Computed values

crystal & symmetry & method & effective mass of electrons [m_0] \\
\hline
tetragonal HgGaAlSe$_{4}$ & No. 82 & r2SCAN+rVV10 & 0.17 \\
hexagonal Ba$_{3}$LaRuIrO$_{9}$ & No. 186 & DFT (r2SCAN) & 4.90 \\
tetragonal Ag$_{2}$ZnGeSe$_{4}$ & No. 82 & DFT (r2SCAN) & 0.11 \\
orthorhombic Li$_{3}$AuS$_{2}$ & No. 72 & DFT (r2SCAN) & 0.43 \\
tetragonal Tl$_{4}$TeBr$_{2}$ & No. 122 & r2SCAN+rVV10 & 0.28 \\
trigonal U$_{2}$H$_{2}$BrCl$_{3}$ & No. 156 & r2SCAN+rVV10 & 14.00 \\
triclinic C$_{20}$H$_{14}$F$_{4}$N$_{4}$O$_{2}$ & No. 2 & r2SCAN+rVV10 & 6.10 \\
Pb4P6N12S & I-43m & DFT (r2SCAN) & 0.50 \\
Yb4OCl6 & P63mc & DFT (r2SCAN) & 0.36 \\
monoclinic HgReO$_{4}$ & No. 14 & r2SCAN+rVV10 & 2.70 \\
BiPtSbO6 & P-31c & DFT (r2SCAN) & 0.89 \\
monoclinic K$_{2}$(SH)I & No. 11 & r2SCAN+rVV10 & 0.38 \\
monoclinic Sr$_{2}$VF$_{6}$ & No. 14 & r2SCAN+U & 0.54 \\
monoclinic K$_{2}$ZrTe$_{3}$ & No. 14 & r2SCAN+rVV10 & 0.45 \\
monoclinic LiNbAs$_{2}$O$_{6}$ & No. 5 & DFT (r2SCAN) & 4.20 \\
NaInPaBr6 & P-31c & r2SCAN+rVV10 & 21.00 \\
monoclinic Ni$_{3}$Mo$_{2}$O$_{8}$(TeO$_{3}$) & No. 12 & r2SCAN+U & 15.00 \\
orthorhombic LiC$_{4}$PN$_{4}$F$_{2}$ & No. 57 & DFT (r2SCAN) & 3.70 \\
orthorhombic CsCe$_{2}$CuS$_{4}$ & No. 63 & r2SCAN+rVV10 & 1.20 \\
NaLiMgF4 & Imma & DFT (r2SCAN) & 0.64 \\
monoclinic Ag$_{2}$In$_{2}$GeO$_{6}$ & No. 12 & DFT (r2SCAN) & 0.40 \\
orthorhombic Np$_{2}$PuS$_{6}$ & No. 71 & DFT (r2SCAN) & 5.40 \\
monoclinic Na$_{2}$LaBiSe$_{4}$ & No. 10 & r2SCAN+rVV10 & 0.34 \\
monoclinic K$_{2}$NiTiS$_{4}$ & No. 15 & r2SCAN+rVV10 & 28.00 \\